Within DFT (r2SCAN), hexagonal CoZn2Si (P6_3/mmc) is found to have a volume-normalized absorption cross section of a small nanosphere in water (400–700 nm) of 12 μm²/μm³ and a volume-normalized absorption cross section of a small nanosphere in water (700–1350 nm) of 5.4 μm²/μm³. monoclinic VAs3O9 (Cc) was studied in r2SCAN+U, where its elastic modulus c46 equals 3.3 GPa. orthorhombic Ba2AlSn2 (Ibam) was studied in DFT (r2SCAN), where its Re εr at 633 nm wavelength equals 7.3 and its imaginary part of the dielectric function at 633 nm equals 13. Within hybrid DFT (HSE06), orthorhombic CsRb2AlBi2 (Ibam) is found to have a calculated smallest direct band-gap energy Eg,dir of 0.58 eV, a calculated band gap with SOC of 0.29 eV and a calculated min. direct gap (incl. SOC) of 0.29 eV.